Computed values

Compound, Symmetry, Theory, Remark, Result
AgZn5Al, C2/c, r2SCAN, -, width of the hyperbolic frequency range 0.00 eV; mean imaginary dielectric constant ε₂ due to interband transitions at wavelengths of 800 to 2500 nm 55
Sr3Pb(CO3)4, R32, HSE06, -, calculated Eg^dir 5.77 eV; calculated SOC-corrected band gap 4.73 eV; calculated minimum direct band gap with spin-orbit coupling 4.73 eV
Ba5In4, C2/m, r2SCAN, -, resistivity–mean free path product along the worst axis 44.6 ×10⁻¹⁶ Ω m²
KVO2(SO4)·H2O, P212121, r2SCAN, -, elastic modulus c11 66.3 GPa; elastic modulus c12 17.6 GPa; elastic modulus c13 16.7 GPa; elastic modulus c22 45.9 GPa; elastic modulus c23 21.2 GPa; elastic modulus c33 70.3 GPa
Ca3YPt8, R3m, r2SCAN, -, cell volume per atom 18.7 Å3/atom
Ba3InSi, C2/m, r2SCAN, -, ΔHf -0.40 eV per atom
ordered Rb0.5K0.5NaTe, P4mm, r2SCAN + spin-orbit coupling, -, spin splitting of the valence band 0.00 meV; spin splitting ΔCB 0.00 meV
CsLuP2O7, P21/c, r2SCAN, -, elastic modulus c46 -1.5 GPa
CuGa, P6/mmm, r2SCAN, -, reflectance at 450 nm 71 %; reflectance at 550 nm 69 %; reflectance at 633 nm 68 %; reflectance at 650 nm 68 %
CaCuMg14O16, Pmmm, r2SCAN, -, net magnetization 0.00 μB per atom
FrRa2Co2F9, R3m, r2SCAN+U, -, cell volume per atom 16.2 Å3/atom
Ba5SiAt4, I4/m, r2SCAN+rVV10, -, average partial charge on barium by Bader partitioning 1.20 e; average partial charge on silicon by Bader partitioning -2.27 e; average partial charge on astatine by Bader partitioning -0.93 e
Mg2VNi9, P4/mmm, r2SCAN, "metallic, and in good metals electrons carry most of the heat", B/G 1.89; longitudinal sound velocity 6.23 km s⁻¹; transverse acoustic velocity 3.47 km s⁻¹; vm 3.86 km s⁻¹; Debye temperature 511 K; theoretical minimum κL 1.4 W/m-K
Sc2Hf3Zn2, R3m, r2SCAN, -, "Drude plasma energy ħΩ_p 2.06 eV; vF,rms 2.63 ×10⁵ m/s; interconnect figure of merit ρλ 32.8 ×10⁻¹⁶ Ω m²; lowest free-carrier plasma energy 1.97 eV; plasma frequency along the direction where it is highest 2.10 eV; ρ × λ (best axis) 32.6 ×10⁻¹⁶ Ω m²"
Dy2MgGe2, P4/mbm, r2SCAN, -, average partial charge on dysprosium by Bader partitioning 1.39 e; average partial charge on magnesium by Bader partitioning 1.01 e; average partial charge on germanium by Bader partitioning -1.89 e
C16H20N8O8Zn, P-1, r2SCAN+rVV10, -, hole effective mass at 14° from [1−10] 1.9 m₀; hole effective mass at 21° from [11−1] 3.9 m₀; hole effective mass at 19° from [111] 16 m₀
SbO(AsO4), C2/c, r2SCAN, -, hole eff. mass (6° from ab-plane normal) 2.4 m₀; effective hole mass along a direction 6° from the a axis 6.5 m₀; hole effective mass along b 10 m₀
LaSb3, Pm-3m, r2SCAN+rVV10, -, average partial charge on lanthanum by Bader partitioning 1.49 e; average partial charge on antimony by Bader partitioning -0.50 e
MgZn2TeO6, C2/c, r2SCAN shifted to the HSE06 gap, -, "direct optical absorption onset E_onset at 1 μm⁻¹ 3.91 eV; calculated blueshift of the absorption onset from the bandgap 0.28 eV; direct optical absorption onset E_onset at 10 μm⁻¹ 4.83 eV; α_direct at λ = 589 nm 0.00 per μm; ideal solar cell efficiency η (thickness L = 0.5 μm, direct absorption) 0.1 %"
Er6MnTe2, P-62m, r2SCAN+rVV10, -, Te 5p PDOS per atom integrated over occupied states 4.4; Te 5p-band center vs. EF (occupied states) -4.63 eV
LiZnIn2Br5, Cmc21, r2SCAN+rVV10, -, Zn NQCC (absolute value) 7.42 MHz; highest-frequency Zn NQR line 2.18 MHz
Ca2RhPtSn4, Amm2, r2SCAN, -, shear modulus 35.0 GPa; elastic modulus (E) 90.6 GPa; transverse contraction ratio 0.29; crystal density 7.83 g/cc; inverse volume compressibility 71.0 GPa; elastic anisotropy (universal index) 1.0
LuAu3, Pmmn, r2SCAN, -, N(EF) 0.33 per eV per atom
Mg5PdCu4, P4/mmm, r2SCAN, -, average partial charge on magnesium by Bader partitioning 1.56 e; average partial charge on palladium by Bader partitioning -1.73 e; average partial charge on copper by Bader partitioning -1.52 e